Simulation summary

## HfZr2NbO8 (hafnium zirconium niobium oxide) (#121)
PET-OMat-S (machine-learned potential) results
elastic stiffness c11: 385.5 GPa
elastic stiffness c12: 108.1 GPa
elastic stiffness c13: 48.18 GPa
elastic stiffness c33: 253.3 GPa
elastic stiffness c44: -9.17 GPa

## Ga2AlBN4 (Pm), -3% biaxial strain in the (001) plane
rSCAN results
average volume per atom: 9.4 Å³/atom

## CuBiO2 (copper bismuth oxide) (#99), pressurized to 8 GPa
GGA-PBEsol results
relative volume change: -8.851 %

## InCuO (Cmme)
LDA results
remark: doubtful: it includes the strain energy of another functional's geometry
ΔHf: -0.59 eV/atom

## In2Ga2N3As (Pmm2), +1% biaxial strain in the (100) plane
GFN1-xTB (tight binding) results
average volume per atom: 17.0 Å³/atom

## Ag3As (silver arsenide) (#25), (001) in-plane biaxial strain of +2%, no out-of-plane cell relaxation
rev-vdW-DF2 results
calculated VBM–CBM gap: 0.00 eV

## Hf2TiTaSi4 (Pmm2)
r²SCAN results
ΔHf: -0.39 eV/atom

## rutile SnO2 (P42/mnm), +1.5% uniaxial strain along [001]
MACE-MPA-0 (machine-learned potential) results
remark: without LO-TO splitting
highest phonon wavenumber at q = 0 (without LO–TO splitting): 705 1/cm
experiment: unstrained SnO2 (rutile, P42/mnm): highest zone-centre phonon 776 cm⁻¹ (single crystal, B2g, Raman)

## alpha′-Ag3In (Pm-3m)
SevenNet-0 (machine-learned potential) results
K0: 79 GPa

## ReSSnTe3 (#156), pressurized to 2 GPa
r2SCAN+D3(BJ) results
average volume per atom: 24.8 Å³/atom

## PtNi3Si4 (platinum nickel silicide) (#146), +2.4% axial strain in the [0001] direction
LDA results
DOS near EF (about ±0.2 eV): 0.384 states/eV per atom

## pre-perovskite O3PbTi, +2.25% (001) biaxial strain
GGA-PBEsol results
(001) out-of-plane strain: -1.087 %